* In$_3$Al$_3$SiS$_8$ (P4$_2$22): r²SCAN+rVV10 elastic shear modulus 22 GPa, Young's modulus 53 GPa
* MnPd3Cd2 (P2/m): DFT-r2SCAN elastic shear modulus 44 GPa, Young's modulus 120 GPa
* Sr$_2$Pb$_6$La$_4$V$_5$S$_{22}$ (P-1): r²SCAN+rVV10 elastic shear modulus 25 GPa, Young's modulus 66 GPa
* Cu$_2$ZnSiTeSe$_3$ (Cm): DFT-r2SCAN elastic shear modulus 30 GPa, Young's modulus 79 GPa